DFT results

We ran r2SCAN on Mg2GaNbO6 in #146 and found that its E_f is -2.75 eV/atom.

We ran r2SCAN on MgIn2Cl4 in #227 and found that its E_f is -1.40 eV/atom.

We ran r2SCAN on KGaSnO4 in C2/m and found that its E_f is -1.95 eV/atom.

We ran r2SCAN on Sr3ZnSi2O8 in #15 and found that its E_f is -3.03 eV/atom.

We ran r2SCAN+rVV10 on Ti2O3(OH)2·2H2O in #8 and found that its E_f is -1.94 eV/atom.

We ran r2SCAN on PrPd6Si4 in P-6m2 and found that its E_f is -0.79 eV/atom.

We ran r2SCAN on Ti2B2C in R-3m and found that its E_f is -1.05 eV/atom.

When KPbCl3 in #148 is calculated with r2SCAN+rVV10, the E_f is -1.76 eV/atom.

We ran r2SCAN on K2Li2SiSe4 in P2/c and found that its E_f is -1.25 eV/atom.

When AgBaO2 in Cmcm is calculated with r2SCAN+rVV10, the E_f is -1.61 eV/atom.

When LaCoN3 in #12 is calculated with r2SCAN, the E_f is -0.61 eV/atom.

When Ra4PtGa2 in #164 is calculated with r2SCAN, the E_f is -0.48 eV/atom.

We ran HSE06 on RbNbSe2 in #194 and found that its E_f is -1.09 eV/atom.

We ran r2SCAN on CaHgGeO4 in Cmcm and found that its E_f is -1.92 eV/atom.

We ran r2SCAN on Li9Cu5Si5 in #160 and found that its E_f is -0.26 eV/atom.

When NbNi2Si2 in #139 is calculated with PBE, the E_f is -0.59 eV/atom.